Task: estimate the PBE result for the (11-20) surface plane of Pb4SnS5 in R-3m (8.4 Å slab).
Answer: VBM depth below vacuum 4.46 eV

Task: estimate the PBEsol+D3 result for the (0001) surface plane of SnO2 (tin dioxide) in P3221 (10.4 Å slab).
Answer: VBM depth below vacuum 7.34 eV
Experimentally, SnO2 (P42/mnm) has an ionisation energy of 7.9 eV.

Q: What does LDA give for the (11-20) surface plane of ordered In0.6Ga0.4P0.6As0.4 in R3m (4.1 Å slab)?
A: The VBM depth below vacuum is 5.48 eV.

Task: estimate the PBEsol+D3(BJ) result for a 2D form of P-gold(I) bromide (thickness of 2 layers).
Answer: VBM depth below vacuum 5.28 eV

Q: What does PBE+D3 give for the (11-20) surface plane of CsICl2 (cesium dichloroiodide) in R-3m (9.0 Å slab)?
A: The VBM depth below vacuum is 5.61 eV.

Task: estimate the PBE result for a 2D form of In5GaTe2Se4.
Answer: VBM depth below vacuum 5.66 eV

Q: What does HSE06@PBE give for the (11-20) surface plane of w-boron nitride (6.4 Å slab)?
A: The VBM depth below vacuum is 7.36 eV.

Q: What does revTPSS give for a 2D form of ordered GaSe0.5S0.5?
A: The VBM depth below vacuum is 6.08 eV.